HSE06 predicts that monoclinic TiV₅Co₅Ir (Cm, #8) has an electronic density of states near the Fermi level (within about 0.4 eV) of 0.295 states/eV per atom, a DOS spin polarization near E_F of 62.78 % and a largest single-site spin moment (m_max) of 1.802 μ_B.
GGA-PBEsol gives a neutral Zr vacancy in ZrIr2Cu (P4/mmm) (32-atom cell) an electronic density of states near the Fermi level (within about 0.4 eV) of 0.810 states/eV per atom.
GGA-PBEsol predicts that neutral antisite In on the Y sublattice in cubic YIn₇ (Fm3̄m, #225) (supercell of 32 atoms) has an electronic density of states near the Fermi level (within about 0.4 eV) of 0.485 states/eV per atom.
GGA-PBEsol gives a Cd-on-Au substitution in triclinic Au₂Cu₁₃ (P1̄, #2) (on 1 of 4 sublattice sites) an electronic density of states near the Fermi level (within about 0.4 eV) of 0.300 states/eV per atom.
HSE06 gives tetragonal Sc₅As₄S (I4/m, #87) an electronic density of states near the Fermi level (within about 0.4 eV) of 0.193 states/eV per atom.
r²SCAN predicts that a neutral Fe vacancy in FeMn2S4 (Cm) (28-atom cell) has an electronic density of states near the Fermi level (within about 0.4 eV) of 0.394 states/eV per atom, a DOS spin polarization near E_F of -1.53 %, a total spin moment per cell of 1.908 μ_B and a largest single-site spin moment (m_max) of 3.856 μ_B.
GGA-PBEsol gives a Mg-on-Zn substitution in rhombohedral Ag₃Zn₂Al₆ (R3̄m, #166) (on 1 of 8 sublattice sites) an electronic density of states near the Fermi level (within about 0.4 eV) of 0.336 states/eV per atom.
HSE12s predicts that neutral interstitial Zr in trigonal Sc₃Zr₃MnAs₂ (P31m, #157) (supercell of 27 atoms) has an electronic density of states near the Fermi level (within about 0.4 eV) of 0.640 states/eV per atom.
r²SCAN gives a Sc-on-Ta substitution in tetragonal TaW₃ (P4/mmm, #123) (on 1 of 8 sublattice sites) an electronic density of states near the Fermi level (within about 0.4 eV) of 0.464 states/eV per atom.
GGA-PBEsol predicts that a Ga-on-Sn substitution in trigonal NiAuSnSb (P3m1, #156) (on 1 of 9 sublattice sites) has an electronic density of states near the Fermi level (within about 0.4 eV) of 0.449 states/eV per atom.
optPBE-vdW predicts that monoclinic Au₅Ga₂SnPb (Cm, #8) has an electronic density of states near the Fermi level (within about 0.4 eV) of 0.368 states/eV per atom.
EV93 predicts that monoclinic BaSnZnSb₂ (Cc, #9) has an electronic density of states near the Fermi level (within about 0.4 eV) of 0.136 states/eV per atom.